Computed values

Within r²SCAN, an In atom (bonded to 5 O; 3.62 Å from the defect) at an O vacancy (charge 0; the missing O was bonded to 3 In and 1 Ga; nearest metals Ga at 1.5 Å, In at 2.2 Å, In at 2.2 Å, In at 2.8 Å and In at 3.6 Å) in non-crystalline In–Ga–Zn oxide with [In]:[Ga]:[Zn] = 10:1:1 (remark: such values missed their lab check, which had only other elements; a learned potential made the glass; the structure isn't a minimum in HSE06; includes a lasting rearrangement of the glass) is found to have a ¹¹⁵In NMR quadrupolar coupling parameter C_Q of 160 MHz and a η (EFG) of 0.69. Within LAK on r²SCAN geometries, an In atom (bonded to 6 O; to 5 O without the defect; 3.61 Å from the defect) at interstitial H (charge +1; as a hydroxyl; nearest metals In at 2.6 Å, In at 2.7 Å, In at 2.8 Å, In at 2.9 Å and In at 2.9 Å) in In2O3 with an amorphous structure (remark: such values missed their lab check, which had only other elements; a learned potential made the glass) is found to have a ¹¹⁵In NMR quadrupolar coupling parameter C_Q of 265 MHz. Within LAK on r²SCAN geometries, an In atom (bonded to 5 O; 3.41 Å from the defect) at an O vacancy holding one H (charge +1; as H on metal; the missing O was bonded to 1 In and 2 Zn; nearest metals Zn at 1.9 Å, In at 1.9 Å, Zn at 2.4 Å, In at 3.4 Å and In at 3.5 Å) in amorphous In-Zn-O with In:Zn = 2:1 (remark: such values missed their lab check, which had only other elements; a learned potential made the glass) is found to have a ¹¹⁵In NMR quadrupolar coupling parameter C_Q of 163 MHz. An In atom (bonded to 6 O; 3.44 Å from the defect) at an O vacancy with one H 6.8 Å away (charge +1; as H on metal; the missing O was bonded to 2 In, 1 Ga and 1 Zn; the metals nearest to the vacant site are Zn at 1.9 Å, In at 1.9 Å, Ga at 2.3 Å, In at 2.5 Å and In at 3.4 Å) in amorphous In-Ga-Zn oxide (In:Ga:Zn = 3:2:1) was studied in HSE06 on r²SCAN geometries (remark: such values missed their lab check, which had only other elements; a learned potential made the glass; includes a lasting rearrangement of the glass), where its ¹¹⁵In NMR quadrupolar coupling parameter C_Q equals 197 MHz. An In atom (neighbours O at 2.09, 2.10, 2.12, 2.17 and 2.25 Å; nearest metal Ga at 3.03 Å; 2.55 Å from the defect) at an O vacancy (charge +2; the missing O was bonded to 3 In; nearest metals In at 2.3 Å, In at 2.6 Å, Ga at 2.9 Å, In at 3.3 Å and Ga at 3.4 Å) in amorphous In-Ga-O with In:Ga = 2:1 was studied in HSE06 on r²SCAN geometries (remark: such values missed their lab check, which had only other elements; a learned potential made the glass), where its ¹¹⁵In NMR quadrupolar coupling parameter C_Q equals 229 MHz and its η (EFG) equals 0.56. An In atom (bonded to 5 O; 2.82 Å from the defect) at an O vacancy (charge +2; the missing O was bonded to 1 In and 2 Ga; nearest metals Ga at 2.1 Å, Ga at 2.2 Å, In at 2.8 Å, In at 3.4 Å and In at 3.5 Å) in non-crystalline In–Ga–Zn oxide with [In]:[Ga]:[Zn] = 3:1:1 was studied in HSE06 on r²SCAN geometries (remark: such values missed their lab check, which had only other elements; a learned potential made the glass), where its ¹¹⁵In NMR quadrupolar coupling parameter C_Q equals 304 MHz. Within HSE06 on r²SCAN geometries, an In atom (bonded to 5 O and 1 H; to 6 O without the defect; 2.13 Å from the defect) at an O vacancy holding one H (charge -1; as H on metal; the missing O was bonded to 3 In and 2 Zn; nearest metals In at 1.8 Å, Zn at 2.1 Å, In at 2.3 Å, In at 2.8 Å and Zn at 2.9 Å) in amorphous In-Zn-O with In:Zn = 1:2 (remark: such values missed their lab check, which had only other elements; a learned potential made the glass; it may ionize in a larger cell; metals trap two of the electrons, and in HSE06 such forms are almost never as stable as charge +1) is found to have a ¹¹⁵In NMR quadrupolar coupling parameter C_Q of 198 MHz. Within LAK on r²SCAN geometries, an In atom (bonded to 6 O at 2.13 to 2.43 Å) in amorphous In-Zn-O with In:Zn = 5:1 (quenched sample no. 3, free of defects) (remark: such values missed their lab check, which had only other elements; a learned potential made the glass) is found to have a ¹¹⁵In NMR quadrupolar coupling parameter C_Q of 173 MHz.